DFT results

crystal & system & theory & remark & result \\
\hline
Si(100)-(2×1), with one OH and one H on each dimer, and every OH on the same side of the row & reaction O-H* + HfCp(NMe2)3 → O-Hf(NMe2)3* + CpH (HfCp(NMe2)3 = (cyclopentadienyl)tris(dimethylamido)hafnium), 1.18 nm² cell & r2SCAN+rVV10 & not checked against measurements & reaction energy (from the separated reactants to the adsorbed products) -0.68 eV; reaction energy (from the separated reactants to the separated products) -0.59 eV; reaction energy (from the separated reactants to the separated products, with the surface annealed) -0.70 eV; desorption energy of the gaseous product 0.08 eV \\
disordered RuO2 layer on Ru(0001), with 3.8 OH per nm² (a model of ruthenium's native oxide) & reaction Ru(chd)(CO)3 → Ru(chd)(CO)2* + CO* (Ru(chd)(CO)3 = tricarbonyl(1,3-cyclohexadiene)ruthenium), 1.57 nm² cell & rev-vdW-DF2//r2SCAN+rVV10 & not checked against measurements; its electronic state is in doubt; one patch of a glass that a learned potential made & reaction energy (from the separated reactants to the adsorbed products) -0.59 eV \\
a-HfO₂ with a surface OH coverage of 6.7 per nm² & reaction [C5H9O2]* + HfCl4 → Cl* + [C5H9O2]HfCl3* at a full inhibitor layer of pivalic acid (bound by tBuCOOH + OH* → C5H9O2* + H2O; 3.3 per nm²), A = 1.19 nm² per cell & ωB97M-V//r2SCAN+rVV10 & not checked against measurements; one patch of a glass that a learned potential made & reaction energy (from the separated reactants to the adsorbed products) -1.88 eV \\
w-CoO(0001) with a bridging OH density of 5.7 × 10¹⁴ cm⁻² (Co native oxide model) & reaction O-H* + MoO2Cl2 → O-MoO2Cl* + HCl at a full inhibitor layer of butanethiol (bound by BuSH + OH* → C4H9S* + H2O; 5.7 per nm²), less one molecule per cell,, A = 1.40 nm² per cell & optB88-vdW//r2SCAN+rVV10 & not checked against measurements; this method nearly closes the oxide's gap & reaction energy (from the separated reactants to the separated products) -0.37 eV \\
bare tetragonal W2N(001), of the β-Mo2N type & reaction Ru(EtCp)2 → C14H17Ru* + H* (by C-H scission, on the surface's metal atoms; Ru(EtCp)2 = bis(ethylcyclopentadienyl)ruthenium) at a full inhibitor layer of (dimethylamino)trimethylsilane (bound by SiMe3(NMe2) → SiC5H14N* + ½ H2; 2.0 per nm²), less one molecule per cell,, 1.46 nm² cell & rev-vdW-DF2//r2SCAN+rVV10 & not checked against measurements; its electronic state is in doubt; the slab has a lower form & reaction energy (from the separated reactants to the adsorbed products) -1.44 eV \\
Cu(111) (clean surface) & reaction AlHMe2 → AlHMe* + Me* (AlHMe2 = hydridodimethylaluminium) at a full inhibitor layer of aniline (bound by aniline → C6H6N* + ½ H2; 5.4 per nm²), A = 1.48 nm² per cell & rev-vdW-DF2//r2SCAN+rVV10 & not checked against measurements; includes a rearrangement of the surface; other bonds change too; the inhibitors move aside, over an unknown barrier & reaction energy (from the separated reactants to the adsorbed products) -0.49 eV \\
Ru(0001) (clean surface) & reaction Ni(dmap)2 → Ni(dmap)* + dmap* (Ni(dmap)2 = bis(1-dimethylamino-2-propoxo)nickel), A = 1.57 nm² per cell & rev-vdW-DF2//r2SCAN+rVV10 & not checked against measurements; its electronic state is in doubt & reaction energy (from the separated reactants to the adsorbed products, with the surface annealed) -3.51 eV \\
Si0.5Ge0.5(100), with OH on each dimer's Si and H on its Ge, on alternate sides of the row & reaction O-[C3H9Si]* + MoCl5 → O-MoCl4* + [C3H9Si]Cl at a full inhibitor layer of (dimethylamino)trimethylsilane (bound by SiMe3(NMe2) + H* → SiC3H9* + C2H7N; 3.3 per nm²), 1.22 nm² cell & r2SCAN+rVV10 & not checked against measurements; one random arrangement of the alloy & reaction energy (from the separated reactants to the separated products) -0.68 eV \\
W(110) (clean surface) & reaction MoCl5 → MoCl5* (between the inhibitors) at a full inhibitor layer of pinacolborane (bound by HBpin → BC6H12O2* + ½ H2; 2.7 per nm²), A = 1.48 nm² per cell & rev-vdW-DF2//r2SCAN+rVV10 & not checked against measurements; the inhibitors move aside, over an unknown barrier & reaction energy (from the separated reactants to the adsorbed products) -3.10 eV \\
distorted cubic TaN(100), bare & reaction BuSH → SBu* + H* (by S-H scission, on the surface's metal atoms; BuSH = butanethiol), A = 1.54 nm² per cell & optB88-vdW//r2SCAN+rVV10 & not checked against measurements; a structure isn't fully relaxed; its electronic state is in doubt; the ideal slab's distortion is peculiar to this cell & reaction energy (from the separated reactants to the adsorbed products, with the surface annealed) -2.57 eV \\
amorphous MoO3 with 4.1 OH per nm² (a model of molybdenum's native oxide), carrying the product of O-H* + Ru(tmm)(CO)3 → O-Ru(CO)3(tmm·H)* & reaction Ru(CO)3(tmm·H)* + H2 → RuH(CO)3(tmm·H)* + H* (with that H on an atom that held the fragment), A = 1.46 nm² per cell & optB88-vdW//r2SCAN+rVV10 & not checked against measurements; one patch of a glass that a learned potential made; the path was followed in a higher electronic state & reaction energy (from the separated reactants to the adsorbed products) 0.86 eV \\
TiN(111) surface with a full O monolayer at bulk-continuation N sites, one in three O present as O-H & reaction Ru(cymene)(chd) → C16H21Ru* + H* (by C-H scission; Ru(cymene)(chd) = (1,3-cyclohexadiene)(p-cymene)ruthenium), A = 0.93 nm² per cell & RPBE//r2SCAN+rVV10 & not checked against measurements & reaction energy (from the separated reactants to the adsorbed products) 2.96 eV \\
model native oxide of W: a-WO₃, 4.1 OH nm⁻² & reaction [C2H3O2]* + MoCl5 → Cl* + [C2H3O2]MoCl4 at a full inhibitor layer of acetic acid (bound by AcOH + OH* → C2H3O2* + H2O; 3.4 per nm²), A = 1.46 nm² per cell & rev-vdW-DF2//r2SCAN+rVV10 & not checked against measurements; one patch of a glass that a learned potential made & reaction energy (from the separated reactants to the adsorbed products) -0.68 eV; reaction energy (from the separated reactants to the separated products) -0.08 eV \\
(101) face of α-cristobalite (SiO₂) bearing 4.9 single silanol groups per square nanometer & reaction O-[C3H9Si]* + MoCl5 → O-MoCl4* + [C3H9Si]Cl at a full inhibitor layer of (dimethylamino)trimethylsilane (bound by SiMe3(NMe2) + H* → SiC3H9* + C2H7N; 2.5 per nm²), A = 1.63 nm² per cell & rev-vdW-DF2//r2SCAN+rVV10 & not checked against measurements & reaction energy (from the separated reactants to the adsorbed products) 0.37 eV; reaction energy (from the separated reactants to the separated products) 0.05 eV \\
a-Si₃N₄ surface bearing 4.3 NH₂ groups and 4.3 NH groups per nm² & reaction N-H* + Ni(dmap)2 → N-Ni(dmap)* + Hdmap (Ni(dmap)2 = bis(1-dimethylamino-2-propoxo)nickel), A = 2.33 nm² per cell & ωB97M-V//r2SCAN+rVV10 & not checked against measurements; its edge-sharing tetrahedra may be unusually reactive; its electronic state is in doubt; one patch of a glass that a learned potential made; the slab has a lower form & reaction energy (from the separated reactants to the separated products) 0.87 eV \\
Mo(110) (clean surface) & reaction MoO2Cl2 → MoO2Cl* + Cl* at a full inhibitor layer of tris(dimethylamino)(methyl)silane (bound by SiMe(NMe2)3 → SiC5H15N2* + C2H6N*; 1.3 per nm²), less one molecule per cell,, A = 1.54 nm² per cell & optB88-vdW//r2SCAN+rVV10 & not checked against measurements & reaction energy (from the separated reactants to the adsorbed products) -4.93 eV \\
amorphous TiO₂ carrying chemisorbed O-MoO₂(acac)* (from MoO₂(acac)2 + O-H*, Hacac eliminated), 4.1 OH per nm² & reaction MoO2(acac)* + H2 → (MoO2(acac)·H2)* (with its H-H bond parted), A = 1.46 nm² per cell & rev-vdW-DF2//r2SCAN+rVV10 & not checked against measurements; a structure isn't fully relaxed; one patch of a glass that a learned potential made; the precursor's own reaction is doubtful & reaction energy (from the separated reactants to the adsorbed products, with the surface annealed) 0.28 eV \\
Rh(111) (clean surface) & reaction MoOCl4 → MoOCl3* + Cl*, A = 0.99 nm² per cell & r2SCAN+rVV10 & not checked against measurements; r2SCAN+rVV10's magnetism here may be an artefact & reaction energy (from the separated reactants to the adsorbed products) -4.51 eV \\
bare Pt(111) & reaction Hf(NMe2)4 → C8H23HfN4* + H* (by C-H scission; Hf(NMe2)4 = tetrakis(dimethylamido)hafnium) at a full inhibitor layer of pyridine (bound by pyridine → C5H4N* + ½ H2; 4.2 per nm²), 1.67 nm² cell & optB88-vdW//r2SCAN+rVV10 & not checked against measurements; a product has no bond to the surface, and might desorb; the inhibitors move aside, over an unknown barrier & reaction energy (from the separated reactants to the adsorbed products) 0.68 eV \\
a-Al₂O₃ with 7.2 F/nm² & reaction F* + Hf(NEtMe)4 → NEtMe* + HfF(NEtMe)3 (Hf(NEtMe)4 = tetrakis(ethylmethylamido)hafnium), A = 2.22 nm² per cell & rev-vdW-DF2//r2SCAN+rVV10 & not checked against measurements; one patch of a glass that a learned potential made; the slab has a lower form & reaction energy (from the separated reactants to the adsorbed products) -1.14 eV; reaction energy (from the separated reactants to the separated products) -0.28 eV; desorption energy of the gaseous product 0.86 eV \\
bare C54-TiSi2(001) & reaction C2H5O* + H2 → EtOH + H* at a full inhibitor layer of ethanol (bound by EtOH → C2H5O* + H*; 5.1 per nm²), 1.57 nm² cell & RPBE//r2SCAN+rVV10 & r2SCAN+rVV10 missed its lab check on layers' densities and losses; other bonds change too; the reference surface relaxed to a lower form; the slab has a lower form; the surface rearranged as it relaxed & reaction energy (from the separated reactants to the adsorbed products) 0.53 eV; reaction energy (from the separated reactants to the separated products) 0.59 eV; desorption energy of the gaseous product 0.05 eV \\